Computed values

| crystal | space group | case | functional | remark | result | experiment |
|---|---|---|---|---|---|---|
| tetragonal Ba2MoN2 | I-4, #82 | - | r2SCAN | - | volume 34.6 Å³ per atom | - |
| rhombohedral Au2Cu2O4Ti | R-3m, #166 | - | r2SCAN+U | - | energy of formation -1.18 eV per atom | - |
| rutile-type nickel fluoride | - | - | r2SCAN+U | - | bulk modulus 125 GPa | bulk modulus 120.7 GPa (adiabatic) |
| cubic Cu3O12Re4 | Im-3, #204 | - | r2SCAN+U | - | largest atomic moment 0.91 μB; magnetisation 0.06 T; size of the spin polarisation at Fermi level 90 %; lead of parallel spins over the best other order -30 meV per magnetic atom | - |
| tetragonal C3Mn4V5 | I4/mmm, #139 | - | r2SCAN | - | net moment 0.54 μB per atom | - |
| orthorhombic As4BaCo2Nb2 | Pmna, #53 | - | r2SCAN+rVV10 | the magnetic order is undecided | largest atomic moment 1.16 μB; magnetisation 0.00 T; size of the spin polarisation at Fermi level 0.00 %; lead of parallel spins over the best other order -2 meV per magnetic atom | - |
| tetragonal Cd4S2SeTe | I-42m, #121 | - | r2SCAN+rVV10 | - | shear modulus 15 GPa; Young's modulus 40 GPa | - |
| monoclinic Cd2Cs3S6V | C2/c, #15 | - | r2SCAN+rVV10 | - | volume 31.8 Å³ per atom | - |
| hexagonal Nb2O7Ru | P63/mmc, #194 | - | r2SCAN+rVV10 | - | volume 10.1 Å³ per atom | - |
| monoclinic Al2MgN4Zr | Pc, #7 | - | r2SCAN | - | net moment 0.00 μB per atom | - |
| Co2ZnAl | Fm-3m | - | PBEsol | - | bulk modulus 192 GPa | - |
| trigonal Mg4O5V | P-3m1, #164 | - | r2SCAN | - | energy of formation -2.77 eV per atom | - |
| tetragonal Bi3ClO2SSe | P4/nmm, #129 | - | r2SCAN+rVV10 | - | net moment 0.00 μB per atom | - |
| YAl(BO3)2 | R-3 | - | r2SCAN | - | energy of formation -3.16 eV per atom | - |
| tetragonal At6CdFr2Sr | I4/m, #87 | - | the RPA on the volume (on r2SCAN's orbitals) | - | volume by the RPA 48.11 Å³ per atom | - |
| La2Mg2Te5 | P42/nmc | - | r2SCAN | - | density 5.06 g/cm³; energy above competing phases 27 meV/atom; cohesive energy 4.01 eV/atom | - |
| monoclinic AsCu3MnRu | P21/m, #11 | - | r2SCAN | - | largest atomic moment 3.95 μB; magnetisation 0.00 T; size of the spin polarisation at Fermi level 0.00 %; lead of parallel spins over the best other order -6 meV per magnetic atom | - |
| monoclinic As4SiV4 | P21/m, #11 | - | r2SCAN+rVV10 | - | density 6.29 g/cm³; energy above competing phases 47 meV/atom; cohesive energy 4.65 eV/atom; states at Fermi level 0.29 per eV per atom | - |
| cubic Co2Pd3 | P4132, #213 | double counting: fixed, bands: pbesol, kelvin: 600 | PBEsol+DMFT at 600 K with a fixed double counting, paramagnetic | - | paramagnet's gap by DMFT 0.0 eV; mass enhancement by DMFT 3.64; electronic heat capacity coefficient γ by DMFT, per formula unit 142.2 mJ/(mol K²); paramagnet's largest lasting local moment along one axis by DMFT 1.63 μB; largest instantaneous local moment along one axis by DMFT 1.93 μB | - |
| rhombohedral GaRhSr2 | R3m, #160 | - | r2SCAN+rVV10 | - | density 4.46 g/cm³; energy above competing phases 17 meV/atom; cohesive energy 3.68 eV/atom; states at Fermi level 0.67 per eV per atom | - |
| monoclinic BaFe2O6Ti | C2, #5 | - | r2SCAN+U | - | energy of formation -2.52 eV per atom | - |
| NiFe2S3 | R-3c | double counting: fixed, bands: r2scan, kelvin: 600 | r2SCAN+DMFT at 600 K with a fixed double counting | - | magnetic ions' share of the states at the poorer edge of the gap by DMFT, taken as 0 if there is no gap or a wide band sets it 0.00 %; mean lasting moment of the Fe atoms by DMFT 0.88 μB | - |
| tetragonal Bi2Si2Zn | I41/amd, #141 | - | r2SCAN+rVV10 | - | energy of formation 0.25 eV per atom | - |
| MgMo2O4 | Fd-3m | - | r2SCAN+U | - | calculated least direct gap 3.36 eV | - |
| monoclinic As5SnTa4 | Cm, #8 | - | r2SCAN+rVV10 | - | density 11.04 g/cm³; energy above competing phases 75 meV/atom; cohesive energy 5.70 eV/atom; states at Fermi level 0.22 per eV per atom | - |
| cubic Fe2Mn | Fd-3m, #227 | (1 0 0) slab | r2SCAN | - | surface energy 2.33 J/m² | - |
| orthorhombic In2O6Ru | P212121, #19 | - | r2SCAN | the magnetic order is undecided | largest atomic moment 1.06 μB; magnetisation 0.21 T; size of the spin polarisation at Fermi level 100 %; lead of parallel spins over the best other order 3 meV per magnetic atom | - |
| hexagonal Cm2CoB3 | P6/mmm, #191 | - | r2SCAN | - | volume 13.8 Å³ per atom | - |
| Si3O4N2H2 | I-42m | - | r2SCAN+rVV10 | without LO-TO splitting | top optical phonon 3519 cm⁻¹ | - |
| monoclinic Cd2InLi4S8V | P2, #3 | - | HSE06 | - | calculated band gap 2.12 eV | - |
| LiCo4Mn5Al5P5N20 | I-4 | - | r2SCAN | - | net moment 0.30 μB per atom | - |
| Ta2VO7 | Cmmm | - | r2SCAN+U+rVV10 | - | density 7.04 g/cm³; energy above competing phases 94 meV/atom | - |